Calculated properties

According to hybrid DFT (HSE06), F on O's site next to Sc on Hf's site in HfO2 [Pca21] (remark: shallow levels aren't counted) has a maximum stable defect charge q of 1 e and a lowest stable charge state of -2 e.
At the hybrid DFT (HSE06) level, Hf replacing Al neighboring Zr replacing Al in alpha-aluminum(III) oxide [R-3c] (remark: shallow levels aren't counted) shows a maximum stable defect charge q of 2 e.
According to hybrid DFT (HSE06), P on C's site next to Sn on C's site in C [Fd-3m] (remark: shallow levels aren't counted) has a maximum stable defect charge q of 1 e.
At the hybrid DFT (HSE06) level, B replacing C neighboring P replacing Si in 4H-carborundum (remark: shallow levels aren't counted) shows a maximum stable defect charge q of 1 e and a lowest stable charge state of 0 e.
According to hybrid DFT (HSE06), Fe replacing Ga neighboring the N self-interstitial in GaN (gallium mononitride) (remark: shallow levels aren't counted) has a maximum stable defect charge q of 2 e and a lowest stable charge state of -1 e.
At the hybrid DFT (HSE06) level, Mg on Si's site next to interstitial H in beta-Si3N4 [P63/m] (remark: shallow levels aren't counted) shows a maximum stable defect charge q of 0 e and a lowest stable charge state of -3 e.
At the hybrid DFT (HSE06) level, the O self-interstitial neighboring the O self-interstitial in bixbyite diindium trioxide (remark: shallow levels aren't counted) shows a maximum stable defect charge q of 2 e and a lowest stable charge state of -2 e.
At the hybrid DFT (HSE06) level, B replacing Al neighboring Ca replacing Al in AlN (aluminium nitride) (remark: shallow levels aren't counted) shows a maximum stable defect charge q of 1 e and a lowest stable charge state of -1 e.
At the hybrid DFT (HSE06) level, B replacing Ge neighboring a Si vacancy in zincblende Si₀.₅Ge₀.₅ [F-43m] (atomically ordered alloy) (remark: shallow levels aren't counted) shows a maximum stable defect charge q of 1 e and a lowest stable charge state of -2 e.
According to hybrid DFT (HSE06), an interstitial Co atom in Si (elemental silicon) (remark: shallow levels aren't counted) has a maximum stable defect charge q of 1 e and a lowest stable charge state of 0 e.
At the hybrid DFT (HSE06) level, Cl replacing O neighboring an interstitial F atom in monoclinic zirconium(IV) oxide (remark: shallow levels aren't counted) shows a maximum stable defect charge q of 2 e and a lowest stable charge state of -1 e.
According to hybrid DFT (HSE06), Al replacing Y neighboring Hf replacing Y in C-type yttrium sesquioxide (remark: shallow levels aren't counted) has a maximum stable defect charge q of 2 e and a lowest stable charge state of -1 e.